First-principles data

compound	method	binding energy [eV]	memory window (MW) [V]	log₁₀(t_ret/s)	common logarithm of the time to erase in seconds
3-fold coordinated vacancy in 5-nm-thick HfO2 on 3-nm-thick SiO2	VASP (HSE06 single points, Freysoldt)	0.000	4.96	5.73	-0.359